Calculated properties

formula	functional	magnitude of the RPA total-energy difference relative to the rocksalt (B1) phase [meV atom⁻¹]
gallium arsenide	derived from the RPA on a second structure type (on r²SCAN's orbitals)	403
wurtzite magnesium telluride	derived from the RPA on a second structure type (on r²SCAN's orbitals)	50